{"formula": "stannite-type ZnCu₂SiTe₄", "case": "niobium on the zinc site, substituted fraction x = 1/4", "xc": "r²SCAN+D3(BJ)-ATM", "remark": "doubtful: the moment doesn't fit the electron count, so bands are partly filled on this k-mesh", "total magnetic moment per cell [μ_B]": 1.148, "largest local spin magnetic moment μ_spin [μ_B]": 0.941}
{"formula": "YRhPdZn", "sg": "F-43m", "case": "(110) surface, 4.5 Å film", "xc": "optB86b-vdW", "remark": "doubtful: it includes the strain energy of another functional's geometry", "γ_surf [J/m2]": 1.23}
{"formula": "Ta₂CuO₆", "sg": "P1̄", "xc": "PBEsol+DMFT", "remark": "not the ground state", "largest paramagnetic-state d-shell local moment at long times [μ_B]": 0.878, "largest instantaneous d-shell moment m_inst [μ_B]": 0.953}
{"formula": "pyrite-type PdN2", "sg": "Pa-3", "case": "Lu substituting for Pd, 1 in 8", "xc": "WC", "remark": "doubtful: it includes the strain energy of another functional's geometry", "substitutional energy [eV]": -3.42}